| formula | space group | case | method | magnetic moment [μB/atom] |
|---|---|---|---|---|
| In2MnTe4Ti | I-42m | - | PBEsol | 0.00 |
| C4Si3V | P3m1 | using the NbSi3C4 cell parameters | vdW-DF2 | 0.10 |